DFT results

second saddle point along the reaction path for Si–Ge bond rupture by HF in water-solvated SiF3-Ge(GeH3)3 (cluster model for SiGe), 3 further explicit waters, etchant at 1 mol/L, associative path; at this point: Si-Ge breaks | ωB97M-V/SMD//B3LYP-D4 | Si(central)–Ge(leaving) Wiberg index: 0.17 | IAO charge on the central Si atom: 2.13 e | IAO charge q(Ge) of the leaving atom: -0.45 e